Formula, Case, Theory, Remark, Result
α-cristobalite SiO2(101) with 4.9 single silanols per nm², "band of the bend of CH bonded to two C and Hf (mixed with the C-C stretch of CH bonded to two C and Hf; the highest in wavenumber of 5 such; 4 modes per cell) at the reacting site after the step O-Hf(C5H5)2Cl* + H2O → O-Hf(C5H5)2(OH)* + HCl (earlier: HfCp2Cl2 binds at O-H and loses Cl as HCl), 1.6 nm² cell", PBEsol, not checked against measurements; another conformer than in r2SCAN+rVV10; the product may have lower forms, out-of-plane IR intensity per cell 2.7 km/mol
"Ge(100)-(2×1) slab, one OH plus one H per dimer, every OH on the same row side, after F substitution of 2.3 OH per square nanometre", "removal of one surface atom as GeF(g), 1.28 nm² cell", r2SCAN+rVV10, not checked against measurements; an upper bound, "ΔE_rem (minimum over sites found, any ligands supplied by the surface) 4.88 eV"